DFT results

Formula  Space group  Case  Functional  Remark  Step interaction parameter A (E_int/L = A/w² for step length L and terrace width w) [meV Å]
hexagonal ruthenium  P6_3/mmc  [-12-10] step on the (10-10) surface, no reconstruction, monolayer-high  PBEsol  not checked against measurements; not resolved from the numerical error  426
cubic tungsten  Im-3m  [001] step on the (110) surface, no reconstruction, monolayer-high  PBEsol  not checked against measurements; not resolved from the numerical error  -254
Ta  Im-3m  step along [001] on the (110) surface, unreconstructed, one layer high  r2SCAN+rVV10 on rescaled PBEsol geometries  not checked against measurements; fitted to a few narrow terraces  362
RuAl  Pm-3m  step along [010] on the Al-ended (100) surface, unreconstructed, one layer high  r2SCAN+rVV10 on rescaled PBEsol geometries  not checked against measurements; not resolved from the numerical error  234
cubic rhodium  Fm-3m  open ledge with line direction [11-2] on the (111)-oriented surface, no reconstruction, monolayer-high  RPBE on rescaled PBEsol geometries  not checked against measurements; not resolved from the numerical error  287
cubic copper  Fm-3m  [1-10] step on the (110) surface, no reconstruction, monolayer-high  RPBE on rescaled PBEsol geometries  not checked against measurements; not converged with the slab's thickness or the k-mesh; not resolved from the numerical error  84
cubic aluminum  Fm-3m  open ledge with line direction [11-2] on the (111)-oriented surface, no reconstruction, monolayer-high  r2SCAN+rVV10 on rescaled PBEsol geometries  not checked against measurements; not resolved from the numerical error  57
TiN  Fm-3m  step along [011] on the (100) surface, unreconstructed, one layer high  r2SCAN+rVV10 on rescaled PBEsol geometries  not checked against measurements; not resolved from the numerical error  989